DFT results

crystal & space group & method & remark & highest Γ-point phonon frequency [cm-1] \\
\hline
chalcopyrite CaGeN₂ & - & r²SCAN & without LO-TO splitting & 785 \\
orthorhombic SnSr₂ & No. 62 & r²SCAN & without LO-TO splitting & 140 \\
rhombohedral CdMgS₂ & No. 160 & r²SCAN & without LO-TO splitting & 337 \\
monoclinic HfMoO₄ & No. 12 & r2SCAN+U & without LO-TO splitting & 795 \\
orthorhombic B₂K₃O₆Y & No. 58 & r²SCAN & without LO-TO splitting & 1339 \\
monoclinic CoO₂ & No. 12 & r2SCAN+U+rVV10 & without LO-TO splitting & 615 \\
rhombohedral Sb₄Se₃ & No. 166 & r2SCAN+rVV10 & without LO-TO splitting & 197 \\
monoclinic SrHPO₃·H₂O & No. 14 & r2SCAN+rVV10 & without LO-TO splitting & 3417 \\
monoclinic O₆Sr₂TeZn & No. 12 & r²SCAN & without LO-TO splitting & 737 \\
trigonal BiIMgO₆ & No. 149 & r²SCAN & without LO-TO splitting & 704 \\
monoclinic Cl₂CoH₆N₂ & No. 12 & r2SCAN+U+rVV10 & without LO-TO splitting & 3513 \\
rhombohedral BaF₆Se & No. 166 & r²SCAN & has imaginary modes; without LO-TO splitting & 550 \\
rhombohedral Ca₃O₆RhSc & No. 167 & r²SCAN & without LO-TO splitting & 651 \\
orthorhombic Mg₃O₈V₂ & No. 64 & r²SCAN & without LO-TO splitting & 926 \\
orthorhombic BiCuS₄Zr & No. 74 & r²SCAN & without LO-TO splitting & 337 \\
monoclinic BCdF₅ & No. 15 & r²SCAN & has imaginary modes; without LO-TO splitting & 1081 \\
monoclinic CaNi₂O₄ & No. 15 & r2SCAN+U & without LO-TO splitting & 672 \\
tetragonal FSTb & No. 129 & r²SCAN & without LO-TO splitting & 370 \\
Tb2OSeF2 & P63/m & r²SCAN & without LO-TO splitting & 546 \\
K2Ti4O9 & C2/m & r²SCAN & without LO-TO splitting & 924 \\
cubic As₄Si₃ & No. 215 & r²SCAN & without LO-TO splitting & 431 \\
orthorhombic Ba₅O₂P₂ & No. 46 & r2SCAN+rVV10 & without LO-TO splitting & 382 \\
rhombohedral CaO₆RhSr₃ & No. 167 & PBEsol+U & without LO-TO splitting & 582 \\
CdIn2GeN4 & I-42m & r²SCAN & without LO-TO splitting & 707 \\